the gas-phase dissociative ionization e⁻ + Mo(NtBu)Br2 → MoBr2⁺ + NtBu + 2 e⁻ was studied in ωB97M-V//ωB97X-D3(BJ) (remark: not checked against measurements), where its thermochemical threshold at 0 K equals 13.33 eV.
the gas-phase dissociative ionization e⁻ + ReO2(NH2) → ReO(NH2)⁺ + O + 2 e⁻ was studied in CCSD(T)//ωB97X-D3(BJ) (remark: not checked against measurements; some of this molecule's thresholds have a large triples correction), where its thermochemical threshold at 0 K equals 15.22 eV.
the reaction SiHFClI(g) + e⁻ → SiHFI⁺(g) + Cl⁻(g) + e⁻ was studied in B2GP-PLYP-D3(BJ)//ωB97X-D3(BJ) (remark: not checked against measurements), where its thermochemical threshold at 0 K equals 8.84 eV.
the gas-phase dissociative electron attachment e⁻ + BF3(py) → BF2(py)⁻ + F (py: pyridine) was studied in r2SCAN-D4//ωB97X-D3(BJ) (remark: not checked against measurements), where its thermochemical threshold at 0 K equals 5.31 eV.
Within r2SCAN-D4//ωB97X-D3(BJ), electron attachment to an isolated C2HF5 molecule with dissociation into neutral CF3 and the CHF2⁻ anion (parent molecule: pentafluoroethane) (remark: not checked against measurements) is found to have a thermochemical threshold at 0 K of 3.25 eV.
the loss of I⁻ from GaFI2 on gas-phase electron attachment to leave neutral GaFI was studied in ωB97M-V//ωB97X-D3(BJ) (remark: not checked against measurements), where its thermochemical threshold at 0 K equals -0.20 eV.
the gas-phase dissociative electron attachment e⁻ + AlH2(NHMe) → AlH(NHMe) + H⁻ was studied in ωB97M-V//ωB97X-D3(BJ) (remark: not checked against measurements), where its thermochemical threshold at 0 K equals 2.96 eV.
Within CCSD(T)//ωB97X-D3(BJ), the gas-phase dissociative ionization e⁻ + Ti(NMe2)(OH) → Ti(OH)⁺ + NMe2 + 2 e⁻ (remark: not checked against measurements) is found to have a thermochemical threshold at 0 K of 10.37 eV.
dissociative electron attachment to gas-phase MoF5(OH) producing MoF5⁻ and OH was studied in r2SCAN-D4//ωB97X-D3(BJ) (remark: not checked against measurements), where its thermochemical threshold at 0 K equals 0.29 eV.
Within B2GP-PLYP-D3(BJ)//ωB97X-D3(BJ), the electron-impact fragmentation of WO2(NH2) gas into the positive ion WO2⁺ and the negative ion NH2⁻ (remark: not checked against measurements) is found to have a thermochemical threshold at 0 K of 12.60 eV.
Within PBE0-D3(BJ)//ωB97X-D3(BJ), the gas-phase dissociative ionization e⁻ + pyridazine → C4H3N2⁺ (SMILES [c]1ccnnc1) + H + 2 e⁻ is found to have a thermochemical threshold at 0 K of 12.92 eV.
the gas-phase DI channel e⁻ + SbF2Br → 2e⁻ + SbFBr⁺ + F was studied in PBE0-D3(BJ)//ωB97X-D3(BJ) (remark: not checked against measurements), where its thermochemical threshold at 0 K equals 12.95 eV.
Within PBE0-D3(BJ)//ωB97X-D3(BJ), the gas-phase dissociative ionization e⁻ + BCl2(NHMe) → BCl(NHMe) + Cl⁺ + 2 e⁻ (remark: not checked against measurements) is found to have a thermochemical threshold at 0 K of 18.09 eV.
Within r2SCAN-D4//ωB97X-D3(BJ), the loss of Cl⁻ from AlCl3(PH3) on gas-phase electron attachment to leave neutral AlCl2(PH3) (remark: not checked against measurements) is found to have a thermochemical threshold at 0 K of 1.51 eV.
Within CCSD(T)//ωB97X-D3(BJ), the loss of F⁻ from VOF3 on gas-phase electron attachment to leave neutral VOF2 (remark: not checked against measurements; some of this molecule's thresholds have a large triples correction) is found to have a thermochemical threshold at 0 K of 1.75 eV.
Within B2GP-PLYP-D3(BJ)//ωB97X-D3(BJ), the gas-phase ion-pair formation e⁻ + LaCl2(SH) → LaCl(SH)⁺ + Cl⁻ + e⁻ (remark: not checked against measurements) is found to have a thermochemical threshold at 0 K of 7.51 eV.
Within PBE0-D3(BJ)//ωB97X-D3(BJ), the gas-phase dissociative electron attachment e⁻ + WCl5(SMe) → WCl4(SMe) + Cl⁻ (remark: not checked against measurements) is found to have a thermochemical threshold at 0 K of -1.62 eV.
Within B2GP-PLYP-D3(BJ)//ωB97X-D3(BJ), the gas-phase dissociative electron attachment e⁻ + CF2=CFCH=CH2 → CF2CFCHCH⁻ + H (parent molecule: 1,1,2-trifluoro-1,3-butadiene) (remark: not checked against measurements) is found to have a thermochemical threshold at 0 K of 3.37 eV.
the gas-phase dissociative electron attachment e⁻ + IrCp(CO)(py) → Ir(CO)(py)⁻ + Cp (py: pyridine) was studied in ωB97M-V//ωB97X-D3(BJ) (remark: not checked against measurements; a ground state's spin is unsure; spin-contaminated), where its thermochemical threshold at 0 K equals 2.28 eV.
the ion-pair process e⁻ + C2F5CH2OH → [C2F5]⁻ + [CH2OH]⁺ + e⁻ (gas phase) (parent molecule: 2,2,3,3,3-pentafluoro-1-propanol) was studied in r2SCAN-D4//ωB97X-D3(BJ) (remark: not checked against measurements), where its thermochemical threshold at 0 K equals 9.68 eV.
the gas-phase dissociative ionization e⁻ + BBr3(SMe2) → BBr2(SMe2)⁺ + Br + 2 e⁻ was studied in r2SCAN-D4//ωB97X-D3(BJ) (remark: not checked against measurements), where its thermochemical threshold at 0 K equals 9.55 eV.
Within ωB97M-V//ωB97X-D3(BJ), the gas-phase electron-impact dissociative ionization SiF2I2 + e⁻ → F⁺ + SiFI2 + 2e⁻ (remark: not checked against measurements) is found to have a thermochemical threshold at 0 K of 23.90 eV.
the gas-phase dissociative electron attachment e⁻ + ZnO → Zn + O⁻ was studied in r2SCAN-D4//ωB97X-D3(BJ) (remark: not checked against measurements; the neutral has a lower form), where its thermochemical threshold at 0 K equals -0.03 eV.
Within PBE0-D3(BJ)//ωB97X-D3(BJ), the gas-phase dissociative electron attachment e⁻ + Hf(NMe2)2(OH)2 → Hf(NMe2)(OH)2⁻ + NMe2 (remark: not checked against measurements) is found to have a thermochemical threshold at 0 K of 3.48 eV.
the gas-phase dissociative ionization e⁻ + Al(iBu)2 → Al(iBu)⁺ + iBu + 2 e⁻ was studied in CCSD(T)//ωB97X-D3(BJ) (remark: not checked against measurements), where its thermochemical threshold at 0 K equals 9.07 eV.
Within r2SCAN-D4//ωB97X-D3(BJ), the gas-phase dissociative ionization e⁻ + TiF2(NH3) → TiF2 + NH3⁺ + 2 e⁻ (remark: not checked against measurements) is found to have a thermochemical threshold at 0 K of 11.11 eV.
the gas-phase dissociative electron attachment e⁻ + Ta(NtBu)(NH2)3 → Ta(NtBu)(NH2)2 + NH2⁻ was studied in r2SCAN-D4//ωB97X-D3(BJ) (remark: not checked against measurements), where its thermochemical threshold at 0 K equals 3.74 eV.
the gas-phase dissociative electron attachment e⁻ + GaMe(O2CH) → GaMe + O2CH⁻ was studied in PBE0-D3(BJ)//ωB97X-D3(BJ) (remark: not checked against measurements), where its thermochemical threshold at 0 K equals -0.25 eV.
the gas-phase dissociative ionization e⁻ + ZnMe(OtBu) → ZnMe⁺ + OtBu + 2 e⁻ was studied in ωB97M-V//ωB97X-D3(BJ) (remark: not checked against measurements), where its thermochemical threshold at 0 K equals 11.08 eV.
the gas-phase ion-pair formation e⁻ + Ta(O)H(OiPr)2 → TaO(OiPr)2⁺ + H⁻ + e⁻ was studied in r2SCAN-D4//ωB97X-D3(BJ) (remark: not checked against measurements), where its thermochemical threshold at 0 K equals 9.66 eV.
the gas-phase ion-pair formation e⁻ + Ti(MeCp)I3 → Ti(MeCp)I2⁺ + I⁻ + e⁻ was studied in r2SCAN-D4//ωB97X-D3(BJ) (remark: not checked against measurements), where its thermochemical threshold at 0 K equals 6.61 eV.
Within PBE0-D3(BJ)//ωB97X-D3(BJ), the electron-induced fragmentation of a free Ge(OH) molecule into a singly charged germanium cation, neutral OH and 2 outgoing electrons (remark: not checked against measurements) is found to have a thermochemical threshold at 0 K of 11.97 eV.